Simulation summary

Compound & System & Method & Energy of the transition state relative to the gas-phase reactant [eV] & Energy of the transition state less that on the clean surface, both relative to the gas [eV] \\
\hline
reaction Mo((CH3)3CN)2(N(CH3)2)2* → Mo(CH3C(CH2)(CH3)N)((CH3)3CN)(N(CH3)2)2* + H* on Mo(110) precovered with 9.1 H per nm² & supercell area of 1.75 nm² & RPBE//rev-vdW-DF2 & 1.31 & 0.80 \\